Compound	Space group	Functional	Renormalisation factor Z at the conduction-band minimum
CoInO6Sr3	R-3c	GW (G0W0@r²SCAN)	0.71